DFT results

[PBEsol on HSE06 geometries] zincite (ZnO), Cu_Zn-v_Zn associate, charge 0, spin 3/2, about C1 symmetry, nucleus: Zn with 4 O at 1.94 to 2.01 Å, 4.57 Å from the atom with the most spin (remark: another electronic state than HSE06's; sensitive to the k-mesh): ⁶⁷Zn quadrupolar coupling constant C_Q = 10.9 MHz, net unpaired spin inside the atomic Voronoi polyhedron = 0.010 electrons